Within rev-vdW-DF2, CH3C(O)CHC(CH2)O on η2-CuAl(001), Al/Cu termination, axes chosen so that b < c < a is found to have a minimum bond length from adsorbed-species carbon to surface aluminum of 2.11 angstrom, a minimum bond length from adsorbed-species oxygen to surface aluminum of 1.80 angstrom, a maximum C–C bond distance in the adsorbate of 1.50 angstrom and a maximum C–O bond distance in the adsorbate of 1.31 angstrom.